Simulation summary

crystal	space group	case	theory	remark	result
fcc Cu(111) / Lu-terminated C15 Al2Lu(111) junction	-	listed from the bottom up, matched at 13:3 surface cells, strained by up to 1.7%, each crystal's close-packed rows turned from the last one's by 16°	LAK + Landauer transport	the same calculation in r2SCAN missed its lab check on sharp joins of pure metals; an idealized interface	area-normalized resistance 1.39 fΩ m²; electron reflection coefficient R (mean), bottom Cu side incidence 67.8 %; average electron reflection probability on incidence from the upper Al2Lu 31.8 %; ballistic Landauer conductance per unit area 0.3575 ×10¹⁵ S/m²
hcp Zr (10-15)[1-210] symmetric tilt grain boundary	-	-	r2SCAN meta-GGA	not checked against measurements	bulk work of separation W_sep for the same planes as the GB 3.70 J/m²
ionization of [La(OH)(H2O)7]²⁺ in water to H⁺ and the conjugate base [La(OH)2(H2O)6]⁺	-	-	PBE0-D3(BJ)/SMD//B3LYP-D4 with 12 explicit outer waters	the same calculation in ωB97M-V/SMD missed its lab check; the method's mean absolute error on like measurements is 2.2 log units	pKa value at 25 °C 8.3
gallium arsenide	-	point defect Y(Ga), neutral, 1e20 defects/cm³	r²SCAN + T-matrix and Boltzmann transport	this method missed its lab check	average phonon-defect scattering rate at 0.5 THz due to force-constant changes only 0.16 ns⁻¹; average phonon-defect scattering rate at 1 THz due to force-constant changes only 4.4 ns⁻¹; average phonon-defect scattering rate at 1.5 THz due to force-constant changes only 160 ns⁻¹; average phonon-defect scattering rate at 2 THz due to force-constant changes only 110 ns⁻¹; average phonon-defect scattering rate at 3 THz due to force-constant changes only 47 ns⁻¹; average phonon-defect scattering rate at 4 THz due to force-constant changes only 4.0 ns⁻¹
the aqueous cleavage of the B-O bond of B(OH)F-OSi(OH)3 (a cluster model of borosilicate glass) by F⁻	-	3 further explicit waters, etchant at 1 mol/L, associative path	ωB97M-V/SMD//B3LYP-D4	this method missed its lab check; rough, as its top isn't a saddle	gas-phase electronic component of the free-energy barrier at 25 °C 101.4 kJ/mol; continuum solvation term of the activation Gibbs energy ΔG‡ at 25 °C 11.9 kJ/mol; ZPE contribution to ΔG‡ at 25 °C -10.1 kJ/mol; thermal enthalpy contribution to ΔG‡ at 25 °C 2.7 kJ/mol; −TΔ‡S (25 °C) -8.1 kJ/mol
the gas-phase reaction Ti(OiPr)4 + HF → TiF(OiPr)3 + iPrOH	-	-	r²SCAN-D4//PBE0-D3(BJ)	not checked against measurements; the reactants first form a complex; the barrier from the reactants' complex may be much higher	one-step enthalpic barrier at 298 K, measured from the isolated reactants -37.3 kJ/mol
P substituting for Al at the coincidence interface of Al-terminated θ-CuAl2(001) with TiN(001)	-	one solute atom per 0.72 nm², matched at 1:4 surface cells, rotated by 0°, TiN strained by 0.3% and 0.3%	RPBE	the same calculation in r2SCAN missed its lab check; an idealized interface, with no sites tried inside the TiN	free-surface minus interface segregation energy per solute atom (Rice-Wang, negative = embrittling), with the solute on the TiN fracture surface 0.48 eV
alpha-cristobalite SiO2 (101) surface, single silanol coverage 4.9 /nm²	-	reaction Hf-O-H* + GaMe3 → Hf-O-GaMe2* + CH4 (next cycle's ligand exchange; following O-H* + HfCl4 → O-HfCl3* + HCl and then O-HfCl3* + H2O → O-HfCl2(OH)* + HCl and then O-HfCl2(OH)* + H2O → O-HfCl(OH)2* + HCl and then O-HfCl(OH)2* + H2O → O-Hf(OH)3* + HCl; the grafted Hf is bonded to one O and one OH of the surface), 1.63 nm² cell	RPBE//r²SCAN+rVV10	r2SCAN+rVV10 missed its lab check on barriers	barrier height referenced to the adsorbed state 0.75 eV; transition state energy with respect to the isolated reactants 0.86 eV; ΔE‡_rev (adsorbed products) 1.53 eV; maximum uphill energy along the full pathway through desorption, from any state to any later one 0.86 eV
SiBr3I adsorbed on Si-terminated Mo3Si(110)	-	-	rev-vdW-DF2	-	ΔE_ZPE,ads 0.01 eV; sum of net atomic Bader charges over the adsorbate -0.08 e; adsorbate-induced work function change, one adsorbate per 1.35 nm² -0.33 eV; top harmonic vibrational frequency of the adsorbed species 443 1/cm
non-crystalline In-Ga oxide of metal composition In:Ga = 2:1	-	Ga atom (bonded to 4 O; 3.10 Å from the defect) at an O vacancy holding one H (charge +1; as H on metal; the missing O was bonded to 2 In and 1 Ga; nearest metals In at 1.9 Å, In at 2.1 Å, Ga at 2.6 Å, Ga at 3.1 Å and Ga at 3.3 Å)	r2SCAN meta-GGA	not checked against measurements; a learned potential made the glass; without the cell's charged background, about 0.2 eV higher per unit of positive charge; with the core hole its sign may differ	initial-state gallium 1s core-electron binding energy minus its mean value in the film without defects -0.51 eV; Ga 1s binding energy shift without final-state effects, relative to the same atom in the absence of the defect -0.50 eV
reaction Ti(N(CH3)2)* → Ti(CH3NCH2)* + H* on Si/Ti-terminated Ti5Si3(0001)	-	-	RPBE//rev-vdW-DF2	the program warned about an electronic state; its magnetic state may differ from rev-vdW-DF2's	Ea from the adsorbed reactant 0.10 eV
ZrO2 in the tetragonal P42/nmc phase with 6.25% silicon substitution on the cation sublattice	-	clamped to the polar phase's (111) plane at +1% biaxial strain, in its own lowest orientation, one quasi-random Zr30Si2O64 cell	r2SCAN meta-GGA	not checked against measurements; the tetragonal cell is distorted, and is tetragonal only on average	shortest edge length of the pseudo-cubic unit cell 5.071 Å; length of the middle pseudocubic axis 5.127 Å; longest pseudocubic axis 5.236 Å
cubic silicon carbide	#216	slip by 1/6[11-2] on (111), in the glide set, under 2% tensile biaxial strain in the plane	r2SCAN meta-GGA	-	Burgers vector magnitude of the slip 1.814 Å
pyridine adsorbed on amorphous InGaZnO4 with 6.9 OH per nm²	-	coverage 0.86 per nm², intact	r²SCAN+rVV10	not checked against measurements; one small patch, and a learned potential made the glass; the surface is metastable, as it has a lower form; a bond of the surface opens	Ead (negative values indicate attraction to the surface) -1.08 eV
2H-molybdenum ditelluride	-	point defect O(Te)	HSE06 hybrid DFT	this charge state isn't settled	d_min(O–Mo), q = -1 2.04 Å; off-center displacement of O (charge state -1) 0.83 Å
rhombohedral yttrium oxyfluoride	-	point defect B(O)	HSE06 hybrid DFT	the host's gap may be too narrow	(3+/+) charge transition level above the VBM 4.35 eV; (3+/+) charge transition level below the CBM 2.28 eV; (+/-) charge transition level above the VBM 4.61 eV; (+/-) charge transition level below the CBM 2.02 eV; (-/2-) charge transition level above the VBM 5.06 eV; (-/2-) charge transition level below the CBM 1.57 eV
non-crystalline In–Ga–Zn oxide with [In]:[Ga]:[Zn] = 5:1:6	-	In atom (neighbours O at 2.07, 2.07, 2.08 and 2.15 Å; nearest metal In at 3.11 Å; 2.02 Å from the defect) at an O vacancy (charge +1; the missing O was bonded to 2 In and 2 Zn; nearest metals Zn at 2.0 Å, In at 2.0 Å, In at 2.1 Å, Zn at 2.2 Å and Zn at 3.1 Å)	LAK on r²SCAN geometries	a learned potential made the glass; it may ionize in a larger cell; this form is never the stable one in HSE06	integrated s spin density within the atom's PAW sphere 0.008 electrons; p-projected spin density integrated over the atomic PAW sphere 0.006 electrons; d-orbital spin population in the atom's PAW sphere 0.005 electrons
vacancy-compensated Gd-doped ZrO2 (monoclinic, P21/c) with 6.25% Gd on cation sites and 1.56% vacancies on O sites	-	clamped to the polar phase's (001) plane at -1% biaxial strain, in its own lowest orientation, one quasi-random Zr30Gd2O63 cell	GGA-PBEsol	not checked against measurements	mean strain-clamped static permittivity, electronic plus ionic 19.7; static κ normal to the film at fixed strain, long axis out-of-plane, 2-fold axis in-plane 16.8; orientationally averaged ε∞ 5.23; lowest eigenvalue of the clamped static dielectric tensor 16.6; intermediate principal value of the clamped static dielectric tensor 20.7; highest principal static relative permittivity at constant strain 21.7
surface reaction SiClN(CH3)2* → SiN(CH3)2* + Cl* on the Si-terminated PtSi(011) surface (axes b < a < c)	-	-	harmonic transition-state theory on RPBE//rev-vdW-DF2	-	log10 k_fwd (s⁻¹) at 200 °C 7.2; log10 k_fwd (s⁻¹) at 300 °C 8.4; log10 k_fwd (s⁻¹) at 400 °C 9.2; lg(k_rev/s⁻¹) at 300 °C, site-normalised, unit coverages 6.4
ZnEt2 adsorbed on fluorinated wurtzite ZnO(10-10), with 11.9 F per nm²	-	coverage 0.50 per nm², intact	r²SCAN+rVV10	the surface is metastable, as it has a lower form; a bond of the surface opens	adsorbate charge state from Bader charge analysis (net charge, electron gain negative) 0.31 e; vacuum energy level shift on adsorption -0.75 eV
bare monoclinic ZrO2(-111)	-	F atom (bonded to 2 Zr of the surface) of reacted ClF3 (split into ClF (on O and Zr) and 2 × F (on Zr)), coverage 0.75 per nm²	PBEsol ΔSCF on r²SCAN+rVV10 geometries	not checked against measurements; other products may be lower	F 1s binding energy shift relative to the average over inequivalent F atoms bonded to Cl in gas-phase ClF3 -3.54 eV
atomic H adsorbed on Si(111), with one CH3 on each top Si atom	-	coverage 0.87 per nm², reacted: CH4 (with CH3 from the surface, unbound)	rev-vdW-DF2//r²SCAN+rVV10	not checked against measurements; other products may be lower	adsorption energy of the reacted state relative to the gas-phase molecule (negative if exothermic) -1.74 eV
amorphous WO3 with 4.1 OH per nm² (a model of tungsten's native oxide) versus methylated amorphous SiO2 (a model of SiOCH), with 2.8 Si-CH3 and 1.4 OH per nm²	-	initial uptake of bis(ethylcyclopentadienyl)ruthenium after the inhibitor butylphosphonic acid (100 Pa; a full layer wherever it stays), precursor at 10 Pa	transition-state theory on r²SCAN+rVV10 (no better than guessing on published processes)	this method missed its lab check on sticking probabilities; first steps on ideal surfaces, not a film's selectivity; one patch of a glass that a learned potential made; the slab may have a lower form; this approach missed its lab check on selectivity; uptake on oxidised W is rough	base-10 logarithm of the oxidized-W-to-SiOCH uptake rate ratio at 150 °C 9.0; base-10 logarithm of the oxidized-W-to-SiOCH uptake rate ratio at 250 °C 7.2; base-10 logarithm of the oxidized-W-to-SiOCH uptake rate ratio at 350 °C 6.0
cubic rhenium monosilicide	#198	r2SCAN structure	GGA-PBEsol	-	resistivity–mean free path product, constant-λ approximation 13.1 ×10⁻¹⁶ Ω m²
amorphous HfO2 surface with an OH density of 6.7 nm⁻²	-	reaction [C2H3O2]* + Hf(MeCp)2Me(OMe) → Me* + [C2H3O2]Hf(MeCp)2(OMe)* (Hf(MeCp)2Me(OMe) = methoxo(methyl)bis(methylcyclopentadienyl)hafnium) at a full inhibitor layer of acetic acid (bound by AcOH + OH* → C2H3O2* + H2O; 6.7 per nm²), 1.19 nm² cell	r²SCAN+rVV10	one patch of a glass that a learned potential made; other bonds change too	r‡(Hf–O) for the reacting atoms 2.40 Å; shorter reacting C-Hf distance at the transition state 2.51 Å; TS C···Hf distance, longer reacting contact 2.68 Å
an isolated pair of neutral H and Y atoms	-	lowest electronic state found, relative to the separate atoms	scalar-relativistic LDA	not checked against measurements	interatomic potential at 0.05 Å 7492.9 eV; interatomic potential at 0.07 Å 4695.0 eV; interatomic potential at 0.1 Å 2756.1 eV; interatomic potential at 0.125 Å 1919.2 eV; interatomic potential at 0.15 Å 1395.4 eV; interatomic potential at 0.2 Å 807.8 eV
CH3C(CH2)NH2_ads on copper (111)	-	-	rev-vdW-DF2	-	ΔE_ZPE,ads 0.03 eV; sum of net atomic Bader charges over the adsorbate 0.15 e; adsorbate-induced work function change, one adsorbate per 0.9 nm² -1.06 eV; top harmonic vibrational frequency of the adsorbed species 3521 1/cm
amorphous Si3N4 with 4.3×10¹⁴ cm⁻² NH2 and 4.3×10¹⁴ cm⁻² NH	-	HfI4 adsorbed on a full inhibitor layer of butanal (bound by butanal → C4H8O*; 0.9 per nm²), 1.16 nm² cell	optB88-vdW//r²SCAN+rVV10	not checked against measurements; one patch of a glass that a learned potential made; the slab has a lower form	adsorption energy for molecular (undissociated) adsorption, negative if favorable -1.73 eV
gas-phase PtCl2 fragmenting into PtCl and atomic chlorine	-	-	CCSD(T)//ωB97X-D3(BJ)	not checked against measurements	bond strength (BDE, 0 K) 3.56 eV
gaseous SiCl(NMe2)3⁺	-	doublet, cation of: chlorotris(dimethylamino)silane	ωB97X-D3(BJ)	-	Hirshfeld partial charge on silicon 0.47 e; Hirshfeld partial charge on chlorine -0.05 e; least positive Hirshfeld partial charge on a dimethylamido (NMe2) ligand 0.05 e; most positive Hirshfeld (stockholder) charge on a coordinated N(CH₃)₂ group 0.27 e; Hirshfeld spin population on the Si atom 0.01; Hirshfeld spin population on the Cl atom 0.00
a 3-atom Ag cluster on bare TiN(100)	-	unreacted with the surface	RPBE	the same calculation in r2SCAN+rVV10 missed its lab check	energy of the heaped or upright form less the flat-lying form 0.63 eV
gas-phase ligand exchange Ru(C2H5)Cp(CO)2 + AlH3 → RuH(C2H5)(CO)2 + AlH2Cp	-	-	transition-state theory with Eckart tunneling on ωB97M-V//ωB97X-D3(BJ)	not checked against measurements	log10 of the high-pressure-limit rate constant (cm³ molecule⁻¹ s⁻¹) at 100 °C -21.6; log10 of the high-pressure-limit rate constant (cm³ molecule⁻¹ s⁻¹) at 200 °C -19.6; log10 of the high-pressure-limit rate constant (cm³ molecule⁻¹ s⁻¹) at 300 °C -18.6; log10 of the high-pressure-limit rate constant (cm³ molecule⁻¹ s⁻¹) at 400 °C -17.8